Calculated properties

| formula | case | method | remark | result |
|---|---|---|---|---|
| reaction Si3H8* → SiH3SiHSiH3* + H* on Si-terminated MnP-type RhSi(011) (axes b < a < c) precovered with 4.4 PF3 per nm² | 1.58 nm² cell | rev-vdW-DF2 | this method missed its lab check on clean surfaces' barriers; an adsorbed state may be short-lived | E_a,rev (from separately adsorbed products) 0.37 eV |
| the reaction SiH2Cl2* → SiH2Cl* + Cl* on Co/Si-terminated CoSi(100) precovered with 1.3 iPr-amd per nm² | 1.56 nm² cell, iPr-amd: N,N'-diisopropylacetamidinate | rev-vdW-DF2 | this method missed its lab check on clean surfaces' barriers; the barrier may be too high, as the path starts above the reactants' lowest state | E_a,rev (from separately adsorbed products) 0.97 eV; TS energy vs. gas-phase reactant -1.19 eV |
| reaction W(CH3)* → W* + CH3* on Si-terminated tetragonal WSi2(112) precovered with 14.5 Si per nm² | 1.24 nm² cell | RPBE//rev-vdW-DF2 | an adsorbed state may be short-lived; the surface itself rearranges; the search may have missed a lower arrangement of the layer | E_a,rev (from separately adsorbed products) 1.97 eV |
| the reaction CH3CH2I* → C2H5* + I* on Rh(111) precovered with 5.0 I per nm² | 1.01 nm² cell | RPBE//rev-vdW-DF2 | - | E_a,rev (from separately adsorbed products) 0.90 eV; TS energy shift, covered minus clean surface, gas-referenced 1.38 eV |